Calculated properties

Formula, Case, Functional, Remark, ¹⁷⁷Hf Fermi contact hyperfine interaction [MHz], Dipolar ¹⁷⁷Hf hyperfine coupling constant T (A∥ = a_iso + 2T) [MHz]
ferroelectric orthorhombic HfO2, "Al incorporated on the Hf sublattice neighboring Si incorporated on the Hf sublattice (Al_Hf–Si_Hf), charge 0, spin 1/2, about C1 symmetry, nucleus: Hf with 7 O at 2.04 to 2.25 Å, 2.25 Å from the atom with the most spin", r²SCAN on HSE06 geometries, "a lower, rearranged state exists; the electron may be partly the host's own; the isotropic part lacks core polarization", -13.3, -0.48